additional Sb atom in organosilicate glass (SiCOH) with a 25% fraction of CH2 bridging groups, charge 0, mean over cells | DFT (r2SCAN) (remark: the glass is a bond-switching model) | Bader net charge qB of Sb at the top of the migration barrier 0.28 e | total magnetic moment at the transition state of migration 1 μB | nearest-neighbour distance of Sb at the migration saddle point 1.79 angstrom | strain energy of the glass at the transition state of migration 1.63 eV
substitutional Si on Co sites at the CoSi(001)/TiN(111) interface (B20 CoSi, Ti-terminated TiN), substituting for Co 1.0 Å from the interface plane, one antisite atom per 1.15 nm², matched at 6:15 surface cells, rotated by 0°, TiN strained by 1.5% and -2.4% | DFT (r2SCAN) (remark: not checked against measurements; an idealized interface, with no sites tried inside the TiN; the host has moments that may be an artifact; the interface was relaxed in a higher electronic state) | ΔE_seg from a substitutional site in bulk CoSi (negative = attractive) -2.04 eV
SiH4 on Ge(100)(2×1) with a single SH and a single H on each dimer, the SH groups aligned on one side of the row, coverage 0.78 per nm², intact | r2SCAN+rVV10 (remark: not checked against measurements) | binding energy to the surface (negative if bound) -0.20 eV
bare C54-TiSi2(001), dichlorobis(cyclopentadienyl)hafnium adsorbed, 1.57 nm² cell | transition-state theory on optB88-vdW//r2SCAN+rVV10 (remark: not checked against measurements; the adsorbed molecule has a nearly broken bond; the slab has a lower form) | Ea(molecular desorption, 250 °C) in the Arrhenius rate law 2.33 eV | 150 °C rate constant for desorption as the intact molecule, as log10(k/s⁻¹) -9.6 | 250 °C rate constant for desorption as the intact molecule, as log10(k/s⁻¹) -4.3 | 350 °C rate constant for desorption as the intact molecule, as log10(k/s⁻¹) -0.7 | 450 °C rate constant for desorption as the intact molecule, as log10(k/s⁻¹) 1.8
clean Co(0001) surface, reaction SiMe3(NMe2) → C5H14NSi* + H* (by C-H scission; SiMe3(NMe2) = (dimethylamino)trimethylsilane), 0.84 nm² cell | optB88-vdW//r2SCAN+rVV10 (remark: r2SCAN+rVV10 missed its lab check on barriers) | reaction barrier from the adsorbed state 0.62 eV | ETS relative to the separated reactants -0.35 eV
O interstitial in amorphous In-Zn-O (In:Zn = 5:1), at a site where it rests at charge 0 as a peroxide ion, with O bonded to Zn at 2.05 Å, In at 2.30 Å, In at 2.37 Å, and O bonded to In at 2.12 Å, In at 2.23 Å, In at 2.39 Å | DD-PBE0 (remark: a learned potential made the glass; not checked against measurements, and a related check on crystals missed; a single hole may be bound too weakly; one site in one model; includes a lasting rearrangement of the glass) | (0/−1) level's depth below the conduction band minimum 1.13 eV | (−1/−2) level's depth below the conduction band minimum 0.49 eV | (0/−1) level relative to the valence band maximum 1.41 eV | (−1/−2) level relative to the valence band maximum 2.04 eV
reaction MoF5* + BH2* → MoF4* + BH2F* on Mo(110) precovered with 23.2 B per nm², 1.12 nm² cell | r2SCAN+rVV10//rev-vdW-DF2 (remark: the same calculation in rev-vdW-DF2 missed its lab check on clean surfaces' barriers; an adsorbed state may be short-lived; a ligand has nearly left the adsorbed molecule; a bond is so stretched that an adsorbate may be little more than its pieces; the barrier may be too low, as DFT didn't follow the whole path; only an estimate, as no saddle converged; further bonds break past the saddle) | Ea,rev (from separately adsorbed products) 2.01 eV
anatase TiO2 with 1 Ti replaced by Si in a supercell of 8 formula units, (101) film at -2% biaxial strain, space group Cm, the ideal anatase cell's axes, single domain at 0 K and fixed strain | DFT (PBEsol) (remark: the same calculation in r2SCAN+rVV10 missed its lab check; r2SCAN+rVV10 missed a lab check of how strain shifts anatase's soft mode) | out-of-plane ΔP at 1 MV/cm (softer polarity) 3.98 μC/cm² | out-of-plane energy storage density at 1 MV/cm (softer polarity) 1.99 J/cm³